Computed values

InGaO<sub>3</sub> (R-3, rhombohedral), (0001) surface, 14.1 Å film
functional: HSE06@PBE
E<sub>vac</sub> − E<sub>CBM</sub>: 4.2 eV

MoSSe (P6<sub>3</sub>mc, hexagonal), nanosheet, 2 layers
functional: r2SCAN
remark: doubtful
E<sub>vac</sub> − E<sub>CBM</sub>: 3.7 eV